DD-RSH-CAM run on O4 Sn3 (space group P2₁/c), oxygen monovacancy, Wyckoff 4e, x = 0.23, y = 0.68, z = 0.5 (remark: further charges may be stable) finished: (2+/0) transition level above the valence band = 1.05 eV, (2+/0) transition level below the conduction band = 1.86 eV, (0/−) acceptor level above the valence band = 2.45 eV, (0/−) acceptor level below the conduction band = 0.46 eV
r²SCAN run on B4 V3 (space group Immm), neutral boron monovacancy, Wyckoff 4i, x = 0, y = 0, z = 0.43, boron-rich growth finished: formation enthalpy = 1.83 eV